DFT results

SevenNet-l3i5 (machine-learned potential) gives Ti₄CdSb (space group P6̄m2) a bulk modulus K of 121 GPa.

HSE06 predicts that Ag₇Cd (space group Fm3̄m) has a bulk modulus K of 85 GPa.